DFT results

Calculations on Fe on Ga's site with added H near the interface of amorphous SiO2 on amorphous InGaZnO4 (model 2) (4.1 angstroms inside the InGaZnO4 (amorphous) from interface 1) with HSE (remark: one site in one model; not checked against measurements) yield a binding energy E_b referenced to an isolated H atom, positive for a bound state, with the defect charge unchanged at +1 of 4.84 eV, a H binding energy with E_F at midgap of a-InGaZnO4 (free-atom reference, positive = bound) of 4.19 eV and a binding energy E_b referenced to an isolated H atom, positive for a bound state, for the Fermi level at the conduction band minimum of amorphous InGaZnO4 of 2.88 eV.

With HISS, we obtain for a Si dangling bond (backed by three Si, a model of the Pb1 centre) with added H near the interface of SiO2 on Si(001) (model 3) (1.1 Å into the Si from interface 1) (remark: one site in one model; a lower structure may be missing; the same calculation in HSE06 missed its lab check) a binding energy E_b referenced to an isolated H atom, positive for a bound state, with the defect charge unchanged at 0 of 3.38 eV, a H detachment energy to a free atom (electron chemical potential at the Si valence band top, positive if bound) of 3.16 eV, an energy gained on binding a free hydrogen atom when the Fermi level lies at silicon mid-gap of 3.38 eV and a binding energy E_b with respect to a free H atom (E_F at the Si CBM, E_b > 0 if bound) of 3.38 eV.

With r²SCAN, we obtain for missing O atom with H added, near the boundary of amorphous Al2O3 on amorphous InGaZnO4 (1.2 angstroms inside the Al2O3 (amorphous) from interface 1) (remark: one site in one model; includes a wider rearrangement of the stack; the passivant doesn't stay bonded at the defect; not checked against measurements) a binding energy E_b referenced to an isolated H atom, positive for a bound state, with the defect charge unchanged at +1 of 3.45 eV.

Calculations on substitutional tungsten (W_In) with additional hydrogen near the a-Al2O3/a-In3GaZn2O8 heterointerface (6.5 angstroms inside the In3GaZn2O8 (amorphous) from interface 1) with HISS (remark: one site in one model; not checked against measurements) yield a binding energy E_b referenced to an isolated H atom, positive for a bound state, with the defect charge unchanged at +3 of 2.93 eV, an E_b(H) at E_F = E_V of a-In3GaZn2O8 (vs. free H atom, E_b > 0 means bound) of 5.12 eV, a H binding energy with E_F at midgap of a-In3GaZn2O8 (free-atom reference, positive = bound) of 3.53 eV and a binding energy E_b referenced to an isolated H atom, positive for a bound state, for the Fermi level at the conduction band minimum of amorphous In3GaZn2O8 of 2.23 eV.